Computed values

At the HSE06@PBE level, orthorhombic KNa2S3 in #38 (+2.25% strain along [100], no Poisson relaxation) shows a calculated VBM–CBM gap of 2.2 eV.